{"formula": "antifluorite dilithium telluride", "sg": "Fm-3m, cubic", "case": "carriers: holes", "xc": "PBEsol, with HSE06's band energies", "hole mobility from full matrix elements, along the best axis [cm²/(V s)]": 48, "weighted hole mobility, the mobility times the density-of-states mass to the power 3/2 [cm²/(V s)]": 56, "momentum relaxation time of holes [fs]": 19, "size of the Seebeck coefficient with 10¹⁸ holes per cm³, by that model [μV/K]": 450, "acoustic phonons' share of the holes' resistance, to the nearest 5% [%]": 5, "holes' density-of-states mass on HSE06's bands [mₑ]": 1.10}
{"formula": "zinc-blende ZnS", "sg": "F-43m, cubic", "case": "carriers: holes", "xc": "PBEsol, with HSE06's band energies", "hole mobility from full matrix elements, along the best axis [cm²/(V s)]": 48, "weighted hole mobility, the mobility times the density-of-states mass to the power 3/2 [cm²/(V s)]": 85, "momentum relaxation time of holes [fs]": 24, "acoustic phonons' share of the holes' resistance, to the nearest 5% [%]": 10, "holes' density-of-states mass on HSE06's bands [mₑ]": 1.47}
{"formula": "cubic perovskite barium lithium hydride", "case": "carriers: holes", "xc": "PBEsol, with HSE06's band energies", "hole mobility from full matrix elements, along the best axis [cm²/(V s)]": 510, "weighted hole mobility, the mobility times the density-of-states mass to the power 3/2 [cm²/(V s)]": 380, "momentum relaxation time of holes [fs]": 110, "acoustic phonons' share of the holes' resistance [%]": 20, "holes' density-of-states mass on HSE06's bands [mₑ]": 0.82}